Calculated properties

Task: estimate the r2SCAN meta-GGA result for SiGe₅O₁₂ in Cm (remark: doubtful: the cell and its end members may not have kept one structure).
Answer: mixing enthalpy with respect to Ibam SiO₂ and Ibam GeO₂ 4.684 meV/atom